crystal & symmetry & case & theory & remark & result \\
\hline
Mo(110), with half a layer of O in threefold hollows (2×1) & - & surface O atom (bonded to 3 Mo, and to Al of the adsorbate; 0.2 Å above the adsorbate-free surface's top heavy atom; one of 2 alike) beside reacted AlMe3 (split into C2H6Al (on O) and CH3 (on Mo)), coverage 0.89 per nm² & r2SCAN ΔSCF on r2SCAN+rVV10 geometries & its lab check passed, but had no case like this; other products may be lower & binding energy E$_{b}$ of the oxygen 1s level with respect to the Fermi energy after calibration to one experimental line 530.76 eV \\
clean (0001) surface of ruthenium & - & C atom (bonded to H and 2 N, and to Ru of the surface) of intact adsorbed imidazole, coverage 0.99 per nm² & PBEsol ΔSCF on r2SCAN+rVV10 geometries & not checked against measurements & core-level C 1s binding-energy shift (relative to C bonded to H and 2 N in gaseous imidazole, after adding the adsorbate-free surface's work function) -0.84 eV \\
copper (Cu) & Fm$\bar{3}$m & B hopping between interstitial positions, at the highest saddle for diffusion in three dimensions, B next to 6 Cu & DFT-r2SCAN & - & q$_{Bader}$(B) -0.12 e; B Bader volume 7.4 Å^3 \\
clean TiN(100) & - & reaction WF6 → WF5* + F* at a full inhibitor layer of acetylacetone (enol) (bound by Hacac → C5H7O2* + ½ H2; 3.4 per nm²), 1.78 nm² cell, gas at 10 Pa & transition-state theory on r2SCAN+rVV10 & not checked against measurements; each molecule is taken to wait as the bound ion; its electronic state is in doubt; the adsorbed precursor is ionized, so this holds only at about one per cell; with estimated vibrations & activation energy of the reaction from the adsorbed state, from the local Arrhenius slope at 400 °C 1.96 eV; log10 of the prefactor of the reaction from the adsorbed state in s⁻¹ at 400 °C 10.9; log10 of the rate constant from the adsorbed state in s⁻¹ at 400 °C -3.8; log10 of the gross forward rate per site in s⁻¹ at 400 °C, not corrected for the reverse reaction -6.6 \\
a-Al$_{2}$O$_{3}$ functionalized with OH at 7.2 groups/nm² & - & Cl atom (bonded to Ge; Cl-Ge 2.13 Å; one of 3 alike) of intact adsorbed GeCl4, coverage 0.90 per nm² & HSE06 ΔSCF on r2SCAN+rVV10 geometries & its lab check passed, but had no case like this; one small patch, and a learned potential made the glass; the surface is metastable, as it has a lower form; a bond of the surface opens & Cl 2p3/2 core ionization energy (relative to the vacuum level of the surface with no adsorbate, calibrated using one experimental peak) 204.56 eV \\
the reaction SiIN(CH3)2* → N(CH3)2* + SiI* on Si-terminated tetragonal WSi2(112) & - & - & RPBE//rev-vdW-DF2 & - & activation barrier relative to the adsorbed reactant 0.04 eV \\
H-saturated Si(100)-2×1 (two H per dimer, one on each Si) & - & band of the umbrella of CH3 bonded to C (3 modes per cell) at the reacting site after the step Si-H* + Hf(NEtMe)4 → Si-Hf(NEtMe)3* + HNEtMe, 1.2 nm² cell & rev-vdW-DF2 & the product may have lower forms & harmonic vibrational frequency (intensity-weighted average) 1347 cm⁻¹ \\
SiO2 on the polar faces of 4H-SiC (model 4) & - & C atom (bonded to 1 H at 1.09 Å and 3 C at 1.63 to 1.65 Å; 1.5 Å from the defect's centre; 0.9 Å into the 4H-SiC from the interface at the Si face (0001) of 4H-SiC) at a regular C-C bond with added H (charge +1; 0.2 Å into the 4H-SiC from the interface at the Si face (0001) of 4H-SiC) in a stack & PBEsol ΔSCF on HSE06 geometries & atoms' shifts narrowly missed their lab check; one small model of the interface; the passivant doesn't stay bonded at the defect & C 1s CLS vs. the same atom with the defect absent 0.49 eV; contribution of initial-state effects to the carbon 1s XPS shift compared with the same atom without the defect 0.51 eV; final-state contribution to the C 1s core-level shift relative to the same atom without the defect -0.02 eV \\